We ran r2SCAN on rhombohedral BaLiCl3 (R-3c, no. 167) (remark: without LO-TO splitting) and found that its highest phonon wavenumber at q = 0 (without LO–TO splitting) is 314 cm⁻¹.

When triclinic NbLi2S3 (P-1, no. 2) is calculated with r2SCAN, the conduction-band density of states effective mass is 1.68 m0, the effective electron mass mn* in the direction of lowest mass is 0.63 m0, the largest principal value of the conduction-band effective mass tensor is 9.22 m0, the interband spacing to the next-higher band at the electron band edge is 0.74 eV, the valence-band DOS effective mass is 4.52 m0 and the hole effective mass in the lightest direction is 1.39 m0.

We ran r2SCAN+rVV10 on orthorhombic Rh2CoLuB2 (Cmmm, no. 65) and found that its formation energy from the elements is -0.7 eV/atom.

When tetragonal TiSiS4 (I-4, no. 82) is calculated with the Bethe-Salpeter equation (on r2SCAN's bands), the Eb^BSE (lowest singlet exciton) is 0.434 eV, the energy of the first bright exciton relative to the lowest singlet exciton is 0.000 meV, the total oscillator strength f_tot of the first bright exciton is 0.24 per nm³, the oscillator strength of the first bright exciton along its strongest polarization direction is 0.4 per nm³ and the ΔEST is 80.0 meV.